DFT-r2SCAN gives BiNiO3 (P21/c) a light transmittance τ$_{v}$ of a layer of thickness 200 nm under daylight illumination of 0.00 %, a plasmonic figure of merit −ε′/ε″ at 555 nm of 0.00, a 555 nm reflectivity of 29 % and a reflectivity difference ΔR between polarisations at λ = 555 nm of 5 points.